Calculated properties

| Crystal | System | Functional | Remark | Vertical emission energy if radiative (hole capture at charge -4) [eV] |
|---|---|---|---|---|
| monoclinic hafnium dioxide | substitutional arsenic impurity at the hafnium site (As_Hf), total magnetic moment 0 μB for q = -3 and 1 μB for q = -4 | HISS | one charge is never the lowest (negative U); the same atoms are lower as another defect; a lower electronic state was found; it has rearranged away from the named sites; the host also self-traps holes; such values missed their lab check | 3.16 |